DFT results

ordered ZnSe0.5Te0.5 [Pm, No. 6], under biaxial strain of -2.25% in the (001) plane, other dimensions fixed
functional: HSE06@PBE
calculated Eg^dir: 1.997 eV
experimental value: unstrained ZnSe0.5Te0.5 (alloy, F-43m): band gap 2.12 eV

Ga3LuO6 [R3, No. 146]
functional: DFT-PBEsol
directionally averaged hole effective mass (harmonic mean): 2.447 mₑ